[r²SCAN] rock-salt PbSe [Fm-3m]: shear modulus (Hill average) = 29.52 GPa, Young's modulus (Hill average) = 74.42 GPa, elastic constant C11 = 128.3 GPa, elastic constant C12 = 13.44 GPa, elastic constant C44 = 18.26 GPa, Poisson's ratio (Hill average) = 0.260 [lab value: shear modulus = 25.3 GPa (300 K, ultrasonic pulse-echo), Young's modulus = 66.9 GPa (clausthalite), C11 = 123.7 GPa (rock salt, 298 K), C12 = 19.3 GPa (rock salt, 298 K), C44 = 16 GPa (cubic), Poisson's ratio = 0.29 (rock salt, ultrasonic sound velocity)]
[SevenNet-0 (machine-learned potential)] ordered Ba2SbAs0.5P0.5Sn [Pm], 1 + 1 superlattice: shear modulus (Hill average) = 5.38 GPa, Young's modulus (Hill average) = 15.08 GPa, highest zone-centre vibration of the computed cell = 255.3 cm⁻¹, Poisson's ratio (Hill average) = 0.401, longitudinal speed of sound in a polycrystal = 2.609 km/s, transverse speed of sound in a polycrystal = 1.061 km/s
[PET-OMAD-S (machine-learned potential)] CsSbS2 [R3m]: shear modulus (Hill average) = 20.45 GPa, Young's modulus (Hill average) = 52.37 GPa, elastic constant C11 = 61.91 GPa, elastic constant C12 = 25.80 GPa, elastic constant C13 = 26.48 GPa, elastic constant C33 = 79.24 GPa
[SevenNet-0 (machine-learned potential)] intermetallic Hf3Ru2Ir [P4/mmm]: shear modulus (Hill average) = 18.71 GPa, Young's modulus (Hill average) = 54.44 GPa, elastic constant C11 = 212.4 GPa, elastic constant C12 = 198.3 GPa, elastic constant C13 = 193.6 GPa, elastic constant C33 = 207.2 GPa
[PET-OMat-S (machine-learned potential)] HfRh2AsP [P-3m1], 2 + 2 superlattice: shear modulus (Hill average) = 52.70 GPa, Young's modulus (Hill average) = 142.4 GPa, elastic constant C11 = 215.7 GPa, elastic constant C12 = 129.4 GPa, elastic constant C13 = 131.3 GPa, elastic constant C33 = 220.4 GPa
[EAM (force field)] intermetallic MgZrCo4 [F-43m]: shear modulus (Hill average) = 59.59 GPa, Young's modulus (Hill average) = 158.8 GPa, elastic constant C11 = 220.6 GPa, elastic constant C12 = 126.5 GPa, elastic constant C44 = 69.75 GPa, Poisson's ratio (Hill average) = 0.332
[PET-OMat-S (machine-learned potential)] ordered Si0.5Ge0.5S2 [I-4], 1 + 1 superlattice: shear modulus (Hill average) = 15.69 GPa, Young's modulus (Hill average) = 37.92 GPa, highest zone-centre vibration of the computed cell = 507.8 cm⁻¹, Poisson's ratio (Hill average) = 0.208, longitudinal speed of sound in a polycrystal = 4.052 km/s, transverse speed of sound in a polycrystal = 2.460 km/s
[PBEsol] Mg2C [Fm-3m]: shear modulus (Hill average) = 83.82 GPa, Young's modulus (Hill average) = 194.7 GPa, elastic constant C11 = 286.7 GPa, elastic constant C12 = 0.51 GPa, elastic constant C44 = 57.69 GPa, Poisson's ratio (Hill average) = 0.162